At the PBEsol on HSE06 geometries level, Ir on Si's site in β-Si3N4 (P63/m) (charge -2, spin 1/2, about C1 symmetry, nucleus: Si with 4 N at 1.66 to 1.78 Å, 2.78 Å from the atom with the most spin) (remark: the ground state is unsure) shows a net spin on the atom (in its Voronoi cell) of 0.035 electrons. At the HSE06 level, the point defect Cu<sub>Ga</sub> in zinc-blende GaP (charge 0, spin 1, about C3v symmetry, nucleus: P with 4 Ga at 2.36 to 2.38 Å, 5.92 Å from the atom with the most spin, mean of 6 alike) (remark: sensitive to the k-mesh) shows a net spin on the atom (in its Voronoi cell) of 0.039 electrons, a net s spin on the atom (in its PAW sphere) of 0.002 electrons and a net p spin on the atom (in its PAW sphere) of 0.025 electrons. According to DD-PBE0 on HSE06 geometries, the point defect Hf<sub>Mg</sub> in periclase (MgO) (charge +1, spin 1/2, about D4h symmetry, nucleus: Hf with 6 O at 2.08 to 2.17 Å, part of the defect and with the most spin) has a net spin on the atom (in its Voronoi cell) of 0.651 electrons. At the PBEsol on HSE06 geometries level, a nearest-neighbor Ga<sub>Si</sub>–Au<sub>Si</sub> pair in diamond cubic Si (Fd-3m) (charge 0, spin 1, about C3v symmetry, nucleus: Si with 3 Si at 2.34 to 2.37 Å and 1 Ga at 2.39 Å, 4.01 Å from the atom with the most spin, mean of 3 alike) (remark: the ground state is unsure) shows a net spin on the atom (in its Voronoi cell) of 0.030 electrons.